(010) Ca6S5 surface in C2/m, No. 12, 11.9 Å slab / SOGGA / specific surface energy: 0.98 J/m^2
(100) SrPt2GaGe surface in P4/nmm, No. 129, 4.3 Å slab / PET-OMat-S (machine-learned potential) / specific surface energy: 0.68 J/m^2